First-principles data

Crystal & Functional & Result \\
\hline
cyclic adsorbate cyclo[CH2CH2CH2CH2CH2] on a Rh(100) slab & rev-vdW-DF2 & longest C-C bond length within the adsorbate 1.55 Å \\
Hf(NH2)Cp2Cl adsorbed on Hf/N-terminated HfN(100) & rev-vdW-DF2 & longest C-C bond length within the adsorbate 1.48 Å; Hf-H bond length within the adsorbate 2.14 Å; C-H bond length within the adsorbate 1.16 Å; Hf-Cl bond length within the adsorbate 2.60 Å; Hf-N bond length within the adsorbate 2.22 Å \\